When Ag2Au2GeSb3 (P4/mmm) is calculated with PET-OMat-S (machine-learned potential) (remark: doubtful: the cell and its end members may not have kept one structure), the mixing enthalpy with respect to Pm-3m Au4GeSb3 and Pm-3m Ag4GeSb3 is 8.173 meV per atom.